Calculated properties

PdTeSe4 (space group P2/m) | PET-OMAD-S (machine-learned potential) (remark: doubtful: the cell and its end members may not have kept one structure) | enthalpy of mixing ΔH_mix from the P2/m end members PdTe5 and PdSe5: -14.87 meV atom⁻¹